Computed values

Compound & Functional & Remark & pK_a at 25 °C & Standard free energy of reaction (ΔG°_r, 25 °C) [kJ/mol] \\
\hline
reaction [MoO(OH)$_{4}$]⁻ + H$_{2}$O ⇌ [MoO(OH)$_{5}$]²⁻ + H⁺ in aqueous solution & ωB97M-V/SMD//B3LYP-D4 with no outer waters and a literature proton hydration energy & this method missed its lab check; the method's mean absolute error on like measurements is 4.1 log units & 22.0 & 125.3 \\